First-principles data

r²SCAN + spin-orbit coupling gives rock-salt LaS (space group Fm-3m) (r2SCAN structure) (remark: without dispersion, so weakly bound layers or chains may lie too far apart) a mean Fermi velocity of 7.87 ×10⁵ m/s.
LAK predicts that potassium copper arsenide (KCu₄As₂) (space group No. 166) (r2SCAN lattice parameters and atomic positions) has a mean Fermi velocity of 6.97 ×10⁵ m/s.
LAK gives niobium antimonide (Nb₅Sb₄) (space group No. 87) (r2SCAN lattice parameters and atomic positions) a mean Fermi velocity of 3.81 ×10⁵ m/s.
GGA-PBEsol gives the La-Zn-Pb compound La₂Zn₅Pb (space group No. 63) (r2SCAN-relaxed structure, a < c < b) a mean Fermi velocity of 3.83 ×10⁵ m/s.
LAK predicts that the Lu-Ni-Ga compound Lu₄NiGa₁₂ (space group No. 229) (r2SCAN lattice parameters and atomic positions) has a mean Fermi velocity of 6.99 ×10⁵ m/s.
GGA-PBEsol gives the Mo-Al compound MoAl₁₂ (space group No. 204) (r2SCAN lattice parameters and atomic positions) a mean Fermi velocity of 5.80 ×10⁵ m/s.
r²SCAN predicts that shandite-type Ni₃Sn₂S₂ (r2SCAN lattice parameters and atomic positions) has a mean Fermi velocity of 4.54 ×10⁵ m/s.
r²SCAN + spin-orbit coupling gives LuNi4B (space group P6/mmm) (r2SCAN structure) a mean Fermi velocity of 4.31 ×10⁵ m/s.
LAK predicts that Sc₂BC₂ (space group No. 139) (r2SCAN lattice parameters and atomic positions) has a mean Fermi velocity of 4.79 ×10⁵ m/s.
r²SCAN + spin-orbit coupling predicts that rocksalt hafnium monocarbide (space group No. 225) (r2SCAN lattice parameters and atomic positions) has a mean Fermi velocity of 7.16 ×10⁵ m/s.
r²SCAN gives lithium copper germanide (LiCu₂Ge) (space group No. 225) (r2SCAN lattice parameters and atomic positions) a mean Fermi velocity of 11.3 ×10⁵ m/s.
r²SCAN predicts that CsTe2O6 (space group Fd-3m) (r2SCAN structure) (remark: its Fermi surface is small, so slight doping could change this greatly) has a mean Fermi velocity of 6.25 ×10⁵ m/s.
GGA-PBEsol gives palladium cobaltate delafossite (r2SCAN lattice parameters and atomic positions) a mean Fermi velocity of 5.60 ×10⁵ m/s.
GGA-PBEsol gives CuAl2-type Zr₂Rh (r2SCAN lattice parameters and atomic positions) (remark: the lattice has imaginary phonons at 295 K in one or more functionals) a mean Fermi velocity of 2.75 ×10⁵ m/s.
HSE predicts that zirconium iridium silicide (ZrIrSi) (space group No. 62) (r²SCAN meta-GGA geometry, axes labelled c, a, b from longest to shortest) has a mean Fermi velocity of 3.65 ×10⁵ m/s.
GGA-PBEsol gives ullmannite nickel antimony sulfide (r2SCAN lattice parameters and atomic positions) a mean Fermi velocity of 3.44 ×10⁵ m/s.